Calculated properties

| Formula | Symmetry | System | Functional | Remark | Electronic density of states near the Fermi level (within about 0.2 eV) [states/eV per atom] |
|---|---|---|---|---|---|
| Ta3V3Rh2 | R32, no. 155 | (10-10) surface, 4.0 Å film | HSE06 | - | 0.520 |
| AuZn5 | P-62m | (10-10) surface, 8.2 Å film | r2SCAN+SOC | doubtful | 0.282 |